Compound, Case, Functional, Remark, "log10 of the reactive uptake coefficient at 300 °C, excluding site blocking by the layer"
"HCOOH(a) → HCOO(a) + H(a) on Ru(0001) precovered with 1.3 2,3-dimethylbutadiene/nm²", "1.59 nm² cell, dmbd: 2,3-dimethylbutadiene", harmonic transition-state theory on RPBE//rev-vdW-DF2, any barrier to entering the layer is left out, -4.0
the reaction CH3CH2OH* → CH2CH2OH* + H* on Ir(111) precovered with 2.9 CH2CHCH2 per nm², 1.03 nm² cell, harmonic transition-state theory on r2SCAN+rVV10//rev-vdW-DF2, the same calculation in rev-vdW-DF2 missed its lab check on clean surfaces' barriers; any barrier to entering the layer is left out, -4.9
the reaction MoH2(EtCp)2* → MoH2(EtCp)* + (EtCp)* on Mo(110) precovered with 9.1 CO per nm², 1.75 nm² cell, harmonic transition-state theory on optB88-vdW//rev-vdW-DF2, "the same calculation in rev-vdW-DF2 missed its lab check on clean surfaces' barriers; the barrier may be far too high, as the path may not begin at the reactant's lowest pose; the barrier may be far too high, as the top wasn't joined to the reactant; no saddle, as the path falls straight to the products; may be too fast, as any rise to the separated fragments isn't counted", 0.0
the reaction HCHO* → CH2* + O* on Rh(111) precovered with 2.5 Me-amd per nm², "1.57 nm² cell, Me-amd: N,N'-dimethylacetamidinate", harmonic transition-state theory on optB88-vdW//rev-vdW-DF2, the same calculation in rev-vdW-DF2 missed its lab check on clean surfaces' barriers; any barrier to entering the layer is left out, -3.3